When CaCu4In (F-43m, no. 216) is calculated with DFT-r2SCAN, the enthalpy of formation is -0.19 eV atom⁻¹.
We ran r²SCAN+rVV10 on BiPSb2Se4Te2 (Cm, no. 8) (remark: doubtful: it includes the strain energy of another functional's geometry) and found that its enthalpy of formation is -0.18 eV atom⁻¹.
We ran DFT-r2SCAN on PtGe2 (Fm-3m) and found that its enthalpy of formation is -0.27 eV atom⁻¹.
We ran DFT-r2SCAN on C3Ge4Si3Sn2 (P1, no. 1) and found that its enthalpy of formation is 0.59 eV atom⁻¹.
We ran rev-vdW-DF2 on ScSi4TiZr4 (P4/m, no. 83) (remark: doubtful: it includes the strain energy of another functional's geometry) and found that its enthalpy of formation is -0.85 eV atom⁻¹.
When AgScSe2 (C2/m, no. 12) is calculated with DFT (LDA) (remark: doubtful: it includes the strain energy of another functional's geometry), the enthalpy of formation is -1.07 eV atom⁻¹.
When Ir3Ru (Cmmm, no. 65) is calculated with PET-MAD-S 1.6 (machine-learned potential), the enthalpy of formation is -0.02 eV atom⁻¹.
When In2SbTe6Y (Pm, no. 6) is calculated with rVV10, the enthalpy of formation is -0.47 eV atom⁻¹.
When CaCl4In2 (C2/m, no. 12) is calculated with rVV10, the enthalpy of formation is -1.71 eV atom⁻¹.
When TiIrRhCu (Pmmm) is calculated with DFT-HSE06 (remark: doubtful: it includes the strain energy of another functional's geometry), the enthalpy of formation is -0.61 eV atom⁻¹.
We ran optB86b-vdW on MgPPd5 (P4/mmm, no. 123) and found that its enthalpy of formation is -0.58 eV atom⁻¹.
We ran DFT-PBEsol on Cl4MgTl2 (C2/m, no. 12) and found that its enthalpy of formation is -1.39 eV atom⁻¹.
When CaLaSi2 (Amm2, no. 38) is calculated with DFT-r2SCAN, the enthalpy of formation is -0.70 eV atom⁻¹.
We ran RPA@r²SCAN on GePW2 (P4mm, no. 99) and found that its enthalpy of formation is -0.09 eV atom⁻¹.
We ran DFT-r2SCAN on Cd4Cu4S7Se (P3m1, no. 156) and found that its enthalpy of formation is -0.44 eV atom⁻¹.
We ran DFT-r2SCAN on AsCuInO4 (I-4, no. 82) and found that its enthalpy of formation is -1.04 eV atom⁻¹.
When H2InK (Cmcm, no. 63) is calculated with DFT-PBEsol, the enthalpy of formation is -0.16 eV atom⁻¹.
When HgSe2Zn (Cm, no. 8) is calculated with DFT-HSE06, the enthalpy of formation is -0.58 eV atom⁻¹.
When Ba2GaO6Sb (Fm-3m, no. 225) is calculated with DFT-PBEsol, the enthalpy of formation is -2.27 eV atom⁻¹.
We ran r²SCAN+rVV10 on F8Ga2Ta (C2/m, no. 12) and found that its enthalpy of formation is -2.77 eV atom⁻¹.
When As3B2Ga (Imm2, no. 44) is calculated with MACE-MPA-0 (machine-learned potential), the enthalpy of formation is 0.05 eV atom⁻¹.
We ran LAK on Pb2S3TeZn2 (R3m, no. 160) (remark: doubtful: it includes the strain energy of another functional's geometry) and found that its enthalpy of formation is -0.68 eV atom⁻¹.
When CaMg2AsBi (P3m1) is calculated with DFT (LDA) (remark: doubtful: it includes the strain energy of another functional's geometry), the enthalpy of formation is -0.76 eV atom⁻¹.
We ran r²SCAN+SOC on CGa2Ru2Y (P4/mmm, no. 123) and found that its enthalpy of formation is -0.48 eV atom⁻¹.